LaYPS (R3m) was studied in r2SCAN, where its formation enthalpy equals -2.18 eV atom⁻¹.
Within r2SCAN-L, Ba2SrTiSn2O9 (P-3m1) is found to have an atomic volume of 13.5 Å3/atom.
Within r2SCAN, HfTiMoNi (F-43m) is found to have a ρ of 10.11 g cm⁻³, an average nearest-neighbor distance ⟨d_NN⟩ of 2.729 angstrom, an a-axis length of 6.302 angstrom and an avg. NN distance at the Ni site (8 neighbors) of 2.729 angstrom.
strontium dialuminate (C2/c) (+2% biaxial strain in the (001) plane, other dimensions held) was studied in CAM-B3LYP, where its computed minimum vertical band gap equals 8.520 eV. Experiment gives SrAl4O7 (C2/c) an optical gap of 5.11 eV (powder, doped with 15% Dy3+, combustion synthesis, UV absorption).